r2SCAN+U gives MgV3O6 [P1, triclinic] a bulk-to-shear modulus ratio of 1.64, a P-wave velocity VP of 6.81 km s⁻¹, a speed of sound (transverse waves) of 3.95 km s⁻¹, a mean sound velocity vm of 4.38 km s⁻¹, a Debye temperature θD of 583 K and a minimum lattice contribution to the thermal conductivity of 1.6 W/m-K.